{"formula": "cubic tungsten mononitride (WN)", "sg": "Pm-3m", "case": "Br bound to the W vacancy, Br next to 3 W and 7 N, host N displaced off the lattice sites", "xc": "r2SCAN meta-GGA", "smallest ħω of the three localized Br modes in a rigid host lattice [meV]": 18, "Br LVM energy (middle of 3 modes, fixed host) [meV]": 25, "energy of the highest of the three local vibrational modes of Br in a frozen host lattice [meV]": 42}